Computed values

Formula & Symmetry & Case & Functional & Remark & Work function [eV] \\
\hline
(11-20)-oriented SrZn$_{2}$In surface & No. 160 & 8.8-Å-thick slab & DFT-HSE06 & - & 3.5 \\
(100)-oriented Sr$_{2}$TeH$_{2}$ surface & No. 139 & 6.2-Å-thick slab & DFT-PBEsol & - & 3.2 \\
CuAl4 & R-3m & (10-11) surface, 12.1 Å film & DFT (LDA) & - & 4.4 \\
(101)-oriented Cr$_{8}$Rh surface & No. 139 & 10.8-Å-thick slab & r2SCAN+rVV10 & - & 4.1 \\
(010)-oriented Y$_{6}$AuSe$_{5}$ surface & No. 12 & 18.2-Å-thick slab & DFT-PBEsol & - & 2.9 \\
ZrSnSe$_{4}$ & - & Y on the Zr site (Y$_{Zr}$) in a sheet, 1 out of 4 & AM05 & doubtful & 6.1 \\
(11-20)-oriented zeta-Ti$_{4}$N$_{3}$ surface & - & 7.4-Å-thick slab & DFT-PBEsol & - & 3.1 \\
PtTe5 & - & (100) film, about 10 Å thick, with Se for the outermost Te & DFT-HSE06 & - & 5.5 \\
Ti3Ru3Ni2Al2 & Amm2 & (010) surface, 6.2 Å film & WC & - & 4.2 \\
(001)-oriented TaRh$_{2}$ surface & No. 141 & 6.0-Å-thick slab & DFT-r2SCAN & - & 4.8 \\
MnSnSe$_{4}$ & No. 10 & ultrathin sheet, number of layers: 2 & DFT (LDA) & - & 5.9 \\
(100)-oriented PdNiAu$_{6}$ surface & No. 139 & 4.0-Å-thick slab & DFT-r2SCAN & doubtful & 5.3 \\